First-principles data

At the HSE06-D3(BJ)//r2SCAN+rVV10 level, the reaction O-WF5* + iPrOH → O-WF4(OiPr)* + HF (co-reactant's ligand exchange; following O-H* + WF6 → O-WF5* + HF; the grafted W is bonded to one O of the surface) on α-cristobalite SiO₂(101) surface with 4.9 single silanol groups/nm² (simulation cell of area 1.63 nm²) shows a slab LUMO energy relative to vacuum after the reaction step (any gaseous product removed) of -3.98 eV.